Calculated properties

| Crystal | Space group | Theory | V/N [Å³/atom] |
|---|---|---|---|
| monoclinic ordered Cd₀.₈Zn₀.₂S₀.₂Te₀.₈ | Cm | Stillinger-Weber (force field) | 30.8 |